Simulation summary

| Crystal | Space group | Theory | Formation enthalpy [eV/atom] |
|---|---|---|---|
| Ba$_3$YSb$_2$O$_9$ | Immm | r²SCAN | -2.70 |